DFT results

formula; symmetry; functional; refractive index at long wavelengths; electronic permittivity; refractive index at 589 nm; birefringence at long wavelengths; birefringence at 589 nm; onset of direct absorption at 1 per μm [eV]
CuP4Se3Cl; P21/c; r2SCAN+rVV10 shifted to the HSE06 gap; 2.56; 6.56; 2.77; 0.240; 0.311; 2.56
rhombohedral AgSrTeI; R-3m; r2SCAN+rVV10 shifted to the HSE06 gap; 2.34; 5.48; 2.53; 0.033; 0.071; 2.63